{"formula": "In2Zr3HfC2", "sg": "P3m1", "xc": "r²SCAN", "minimum hafnium–carbon bond distance d_min [Å]": 2.27, "minimum zirconium–carbon bond distance d_min [Å]": 2.30, "minimum hafnium–indium bond distance d_min [Å]": 3.15, "minimum zirconium–indium bond distance d_min [Å]": 3.17}
{"formula": "PrCe3Rb4S8", "sg": "R-3m", "xc": "r²SCAN+rVV10", "minimum cerium–sulfur bond distance d_min [Å]": 2.88, "minimum praseodymium–sulfur bond distance d_min [Å]": 2.88, "minimum rubidium–sulfur bond distance d_min [Å]": 3.34}
{"formula": "NbGaCa4O8", "sg": "P21/c", "xc": "r²SCAN", "minimum gallium–oxygen bond distance d_min [Å]": 1.82, "minimum niobium–oxygen bond distance d_min [Å]": 1.88, "minimum calcium–oxygen bond distance d_min [Å]": 2.23}
{"formula": "aluminium trifluoride", "sg": "Im-3", "xc": "r²SCAN", "minimum aluminum–fluorine bond distance d_min [Å]": 1.80}
{"formula": "C12H16Cl6N2O3", "sg": "P2/c", "xc": "r²SCAN+rVV10", "minimum hydrogen–oxygen bond distance d_min [Å]": 0.98, "minimum hydrogen–nitrogen bond distance d_min [Å]": 1.04, "minimum carbon–hydrogen bond distance d_min [Å]": 1.08, "minimum C–C interatomic distance [Å]": 1.38, "minimum carbon–chlorine bond distance d_min [Å]": 1.73, "minimum hydrogen–chlorine bond distance d_min [Å]": 2.13}
{"formula": "Pb2PdO6", "sg": "Pnnm", "xc": "r²SCAN", "minimum palladium–oxygen bond distance d_min [Å]": 1.98, "minimum lead–oxygen bond distance d_min [Å]": 2.14}
{"formula": "Ga3AuCu12", "sg": "P4/mmm", "xc": "r²SCAN", "minimum copper–gallium bond distance d_min [Å]": 2.55, "minimum Cu–Cu interatomic distance [Å]": 2.56, "minimum copper–gold bond distance d_min [Å]": 2.61}
{"formula": "TaMgLaCaO6", "sg": "Pc", "xc": "r²SCAN", "minimum tantalum–oxygen bond distance d_min [Å]": 1.98, "minimum magnesium–oxygen bond distance d_min [Å]": 2.07, "minimum calcium–oxygen bond distance d_min [Å]": 2.36, "minimum lanthanum–oxygen bond distance d_min [Å]": 2.38}
{"formula": "terbium borate", "sg": "Ama2", "xc": "r²SCAN", "minimum boron–oxygen bond distance d_min [Å]": 1.37, "minimum terbium–oxygen bond distance d_min [Å]": 2.26}
{"formula": "CuGe", "sg": "P63/mmc", "xc": "r²SCAN", "minimum Cu–Cu interatomic distance [Å]": 2.44, "minimum copper–germanium bond distance d_min [Å]": 2.51}
{"formula": "Ga3V2Hf4C3", "sg": "C2/c", "xc": "r²SCAN", "minimum vanadium–carbon bond distance d_min [Å]": 2.06, "minimum hafnium–carbon bond distance d_min [Å]": 2.24, "minimum Ga–Ga interatomic distance [Å]": 2.66}
{"formula": "CoMgO3", "sg": "Pnma", "xc": "r²SCAN+U", "minimum cobalt–oxygen bond distance d_min [Å]": 1.85, "minimum magnesium–oxygen bond distance d_min [Å]": 2.02}
{"formula": "Ga2InBa8", "sg": "C2/m", "xc": "r²SCAN", "minimum barium–gallium bond distance d_min [Å]": 3.32, "minimum barium–indium bond distance d_min [Å]": 3.65}
{"formula": "MnTlBr6", "sg": "C2/m", "xc": "r²SCAN+U+rVV10", "minimum manganese–bromine bond distance d_min [Å]": 2.48, "minimum thallium–bromine bond distance d_min [Å]": 2.66}
{"formula": "FeCuSe4", "sg": "P21/c", "xc": "r²SCAN", "minimum Se–Se interatomic distance [Å]": 2.36, "minimum iron–selenium bond distance d_min [Å]": 2.51, "minimum copper–selenium bond distance d_min [Å]": 2.57}
{"formula": "Sr2CuPtO6", "sg": "P21/c", "xc": "r²SCAN", "minimum platinum–oxygen bond distance d_min [Å]": 1.98, "minimum copper–oxygen bond distance d_min [Å]": 2.01, "minimum strontium–oxygen bond distance d_min [Å]": 2.47}
{"formula": "BiGa2Sb", "sg": "P-4m2", "xc": "r²SCAN+rVV10", "minimum gallium–antimony bond distance d_min [Å]": 2.66, "minimum gallium–bismuth bond distance d_min [Å]": 2.72}
{"formula": "Sc6Ge2TeS3", "sg": "C2/m", "xc": "r²SCAN", "minimum scandium–sulfur bond distance d_min [Å]": 2.57, "minimum scandium–germanium bond distance d_min [Å]": 2.68, "minimum scandium–tellurium bond distance d_min [Å]": 2.87}
{"formula": "SnAlCu2La", "sg": "P4/nmm", "xc": "r²SCAN", "minimum copper–aluminum bond distance d_min [Å]": 2.51, "minimum copper–tin bond distance d_min [Å]": 2.59, "minimum lanthanum–tin bond distance d_min [Å]": 3.32}
{"formula": "Ti3Fe2Co", "sg": "P-3m1", "xc": "r²SCAN", "minimum titanium–iron bond distance d_min [Å]": 2.55, "minimum titanium–cobalt bond distance d_min [Å]": 2.58}
{"formula": "C21H15F2NO", "sg": "P21", "xc": "r²SCAN+rVV10", "minimum carbon–hydrogen bond distance d_min [Å]": 1.08, "minimum carbon–nitrogen bond distance d_min [Å]": 1.30, "minimum carbon–oxygen bond distance d_min [Å]": 1.36, "minimum C–C interatomic distance [Å]": 1.38, "minimum carbon–fluorine bond distance d_min [Å]": 1.38}
{"formula": "Ag2MgLa", "sg": "Amm2", "xc": "r²SCAN", "minimum Ag–Ag interatomic distance [Å]": 2.81, "minimum magnesium–silver bond distance d_min [Å]": 3.00, "minimum lanthanum–silver bond distance d_min [Å]": 3.01}
{"formula": "Nb2Sr3Li6O11", "sg": "Pmma", "xc": "r²SCAN", "minimum lithium–oxygen bond distance d_min [Å]": 1.80, "minimum niobium–oxygen bond distance d_min [Å]": 1.85, "minimum strontium–oxygen bond distance d_min [Å]": 2.47}
{"formula": "Fe3Mo", "sg": "P4/mmm", "xc": "r²SCAN", "minimum Fe–Fe interatomic distance [Å]": 2.48, "minimum molybdenum–iron bond distance d_min [Å]": 2.60}